DFT results

1. complex of added chlorine and a trivalent silicon center (back-bonded to three C) near the interface in structural model 2 of SiO2-covered polar-face 4H-SiC, 0.8 Å from the SiO2/4H-SiC(0001) Si-face interface (interface 1), on the 4H-SiC side: r2SCAN (remark: one site in one model; the site was built around H, so may be tight; a lower structure may be missing; not checked against measurements) E_bind of Cl (isolated-atom reference, positive = stable against loss of the atom), same charge 0 with and without the atom 2.77 eV, binding energy with respect to free atomic chlorine (positive when bound) for EF at the valence band edge of 4H-SiC 1.50 eV, Eb vs. free Cl atom (EF = Ev + Eg/2 in 4H-SiC, > 0 if bound) 2.77 eV, Cl removal energy referenced to the free atom at EF = Ev + Eg of 4H-SiC (positive if bound) 2.68 eV
2. Si dangling bond (backed by three O) with added Cl near the interface of SiO2 on Si0.75Ge0.25(001) strained to Si, depth in a-SiO2 = 3.6 Å, relative to interface 2: HSE06 (remark: one site in one model; the site was built around H, so may be tight; a lower structure may be missing; not checked against measurements) E_bind of Cl (isolated-atom reference, positive = stable against loss of the atom), same charge 0 with and without the atom 4.92 eV, binding energy relative to an isolated Cl atom (positive if bound) with the Fermi level at the valence band maximum of Si0.75Ge0.25 4.92 eV, Eb vs. free Cl atom (EF = Ev + Eg/2 in Si0.75Ge0.25, > 0 if bound) 4.92 eV, energy gain on capture of a neutral Cl atom from vacuum (Fermi level at the Si0.75Ge0.25 conduction-band minimum, positive if exothermic) 4.92 eV